Calculations on CH2C(O)CHC(CH2)O on Rh(111) with rev-vdW-DF2 yield a shortest C–Rh bond length between adsorbate and surface of 2.12 angstrom, a shortest O–Rh bond length between adsorbate and surface of 2.06 angstrom, a longest C–C bond in the adsorbed species of 1.47 angstrom and a d_max(C-O) within the adsorbate of 1.32 angstrom.